With r2SCAN, we obtain for a neutral vacancy on the As sublattice (site 3 of 3) in Ga3As2Sb in P-4m2, #115 (24-atom cell) a calculated ε(lowest unoccupied) − ε(highest occupied) of 0.000 eV.